With DFT-r2SCAN, we obtain for a (100)-oriented surface of LaIrPtSi₂ [P4/nmm] (4.2 Å film) a surface energy of 1.62 J/m².

Calculations on a (101)-oriented surface of Zn₂SiO₄ [I4̄2m] (8.1 Å film) with DFT-PBEsol yield a surface energy of 0.71 J/m².

With DFT-PBEsol, we obtain for the (110) surface of TaVW4 [P4/mmm] (6.7 Å film) a surface energy of 3.47 J/m².

With optB88-vdW, we obtain for a (112̄0)-oriented surface of Zr₃NbN₄ [R3̄m] (8.0 Å film) (remark: doubtful: it includes the strain energy of another functional's geometry) a surface energy of 2.84 J/m².